Calculated properties

With PBEsol on r²SCAN geometries, we obtain for Mn on Nb's site in NbSi2 (P6222) (rich limits set by the pure elements or spontaneous vacancies, ignoring other compounds) (remark: not checked against measurements) a dissolution energy of Mn from bulk Mn (Nb-rich) of 1.49 eV and a dissolution energy of Mn from bulk Mn (Si-rich) of -0.49 eV. With r²SCAN on HSE06 geometries, we obtain for a vacancy–W defect pair (VHf–WHf) in ordered Hf0.5Zr0.5O2 (Pc, no. 7) (polar orthorhombic phase, Hf and Zr in alternate (001) planes, charge -3, spin 1/2, about C1 symmetry, nucleus: Zr with 7 O at 1.94 to 2.46 Å, 3.87 Å from the atom with the most spin) (remark: hardly checked against measurements for such a metal; the isotropic part lacks core polarization; in a test radical the isotropic part was over 25% off the all-electron value) an axial hyperfine parameter b of ⁹¹Zr (defined by A∥ = a + 2b) of -0.61 MHz. With r²SCAN+rVV10, we obtain for the reaction O-H* + In(acac)3 → O-In(acac)2* + Hacac (first ligand exchange) on hydroxylated α-cristobalite SiO2(101) (single silanols, 4.9 OH/nm²) (periodic cell with a 1.63 nm² cross section) a length of the newly formed In–O bond in the product of 2.03 Å. Calculations on the gas-phase dissociative ionization of Mo(CO)5(thf) forming the Mo(CO)5⁺ ion and neutral tetrahydrofuran plus 2 e⁻ (thf: tetrahydrofuran) with ωB97M-V//ωB97X-D3(BJ) (remark: not checked against measurements; far from the other functionals) yield a minimum energy thermochemically required for the reaction at 0 K of 8.93 eV. Calculations on an ordered monolayer of the phosphonic acid C10H6F17O3P (R-PO(OH)2 → RPO3H* + H*, R = 1H,1H,2H,2H-perfluorodecyl, H* on a surface anion) on clean wurtzite ZnO(10-10) with r²SCAN+rVV10 on rev-vdW-DF2 geometries (remark: this kind of calculation missed its lab check) yield a grafting density giving the lowest per-molecule energy (of 1.99, 2.39 and 2.98) of 2.98 molecules/nm². Calculations on Cp abstraction from adsorbed AlCpCl2, giving adsorbed AlCl2 and adsorbed Cp, on Al/Rh-terminated RhAl(110) with RPBE//rev-vdW-DF2 (remark: an adsorbate's ring lies on the surface, and has nearly left its metal) yield an activation barrier relative to the adsorbed reactant of 0.18 eV. With HSE06 on r²SCAN geometries, we obtain for a Ga atom (bonded to 5 O; 3.79 Å from the defect) at an O vacancy holding one H (charge +1; as H on metal; the missing O was bonded to 3 Ga; nearest metals Ga at 1.8 Å, Ga at 2.2 Å, Ga at 2.3 Å, Ga at 3.1 Å and Ga at 3.6 Å) in amorphous Ga2O3 (remark: such values missed their lab check; a learned potential made the glass) a ⁷¹Ga quadrupole coupling constant (C_Q) of 12.1 MHz. With PBEsol on HSE06 geometries, we obtain for a Li–As defect pair (LiGa–AsN) in GaN (charge -1, spin 1/2, about C3v symmetry, nucleus: Ga with 4 N at 1.90 to 1.97 Å and 1 Li at 2.64 Å, 4.64 Å from the atom with the most spin, mean of 3 alike) (remark: the isotropic part lacks core polarization) a Fermi contact term for ⁶⁹Ga of 4.83 MHz and a b(⁶⁹Ga) (axial hf term, A∥ = a + 2b) of 3.93 MHz. Calculations on a Zn–Y defect pair (ZnAl–YAl) in AlN (most stable configuration of each charge state) with HSE06 hybrid DFT (remark: its two charges lie on unlike sites or axes; not checked against measurements) yield an ε(+1/0) − E_VBM at ΔV/V = -1.5% (hydrostatic) of 0.180 eV, an ε(+1/0) − E_VBM at ΔV/V = +1.5% (hydrostatic) of 0.206 eV, a (+1/0) charge transition level above the VBM at -2% biaxial strain in the (001) plane of 0.388 eV, a thermodynamic transition level (+1/0) relative to the valence band maximum, uniaxial stress along [100] giving -1% strain, energetically preferred orientation of 0.265 eV and a thermodynamic transition level (+1/0) relative to the valence band maximum, uniaxial stress along [100] giving +1% strain, energetically preferred orientation of 0.177 eV. With a mean-field microkinetic model on RPBE//rev-vdW-DF2 (worse than guessing on published processes), we obtain for Rh-on-Rh(211) thermal ALD (Rh(hfac)(CO)2 → O2) (doses: 10 Pa for 2 s then 100 Pa for 10 s, with 5 s purges, hfac: hexafluoroacetylacetonate) (remark: this model missed its lab check; every site acts as a step edge in the model; the precursor already loosens a ligand as it lands; the model has no sink for the precursor's carbon, so any that stays limits growth; crowding rests on a rough rule; saturation is unsure, as dense layers rebuild the surface; no growth of Rh, with solid RhO2 favoured; that may be false, as this functional puts deposition too far uphill) a net number of Rh atoms deposited per unit area per cycle at 200 °C of 0.00 atoms/nm² and a net number of Rh atoms deposited per unit area per cycle at 300 °C of 0.00 atoms/nm². Calculations on interstitial boron in the subsurface region of stepped Ir(211) (most stable subsurface site within 2.15 Å of the surface, 1.4 B per nm²) with r²SCAN+rVV10 on rescaled rev-vdW-DF2 geometries (remark: the same calculation in rev-vdW-DF2 missed its lab check on pure metals) yield a formation energy of absorbed B from gas-phase BH3 with 3/2 H2(g) as by-product (negative means exothermic) of -1.01 eV and a relative energy vs. surface B of 1.27 eV. With r2SCAN meta-GGA, we obtain for Au substituting for Ge at an undissociated screw dislocation in Ge (Fd-3m, no. 227) (Burgers vector 1/2⟨110⟩, line along ⟨110⟩, core structure: glide set, reconstructed with a double period, one defect per 16.1 Å of line) (remark: this method missed its lab check in Si; the clean dislocation would itself be charged) a binding energy to the dislocation in charge state -1 (positive = attractive) of 1.40 eV. Calculations on V_As near the interface of coherently strained Al0.25Ga0.75As on GaAs(001) (5.0 Å from interface 1 on the Al0.25Ga0.75As side, at a site with 1 Al and 3 Ga nearest neighbours) with HSE06 hybrid DFT (remark: one site in one model; a metastable level; includes a wider rearrangement of the stack; this method missed its lab check; includes rebonding) yield a trap energy ET − Ev in GaAs band-edge reference, vertical transition 0 → -1 of 1.01 eV, an E(q = -1, geometry of q = 0) − E(q = -1, relaxed geometry) of 0.39 eV, a trap energy ET − Ev in GaAs band-edge reference, vertical transition -1 → 0 of 0.09 eV, an E(q = 0, geometry of q = -1) − E(q = 0, relaxed geometry) of 0.52 eV and a mass-weighted distortion ΔQ (0/-1) of 11.7 amu^½ Å. With binary-encounter-Bethe (BEB) theory on G0W0 levels//ωB97X-D3(BJ), we obtain for gaseous SbFBr2 (name: dibromofluoroantimony) (remark: not checked against measurements) a total EI cross section (100 eV) of 12.7 Å², a total EI cross section (200 eV) of 9.77 Å², a total EI cross section (500 eV) of 5.61 Å² and a total EI cross section (1000 eV) of 3.37 Å². With G0W0@ωB97X-D3(BJ)//ωB97X-D3(BJ), we obtain for gaseous AlCl(NEtMe) (name: chloro(ethylmethylamido)aluminium) (remark: not checked against measurements) a binding energy of occupied level 7 counted down from the HOMO, degenerate levels counted once of 12.8 eV, a binding energy of occupied level 8 counted down from the HOMO, degenerate levels counted once of 13.0 eV, a binding energy of occupied level 9 counted down from the HOMO, degenerate levels counted once of 13.6 eV, a binding energy of occupied level 10 counted down from the HOMO, degenerate levels counted once of 13.7 eV, a binding energy of occupied level 11 counted down from the HOMO, degenerate levels counted once of 13.8 eV and a binding energy of occupied level 12 counted down from the HOMO, degenerate levels counted once of 13.9 eV. With rev-vdW-DF2, we obtain for CHCCHCC adsorbed on the Al/Ir-terminated (110) surface of IrAl precovered with Al at 15.6 nm⁻² (simulation cell of 1.02 nm² in the surface plane) (remark: the surface itself rearranges) a ΔΦ (after minus before adsorption) of -0.43 eV and a highest harmonic wavenumber of the adsorbate of 3001 cm^-1.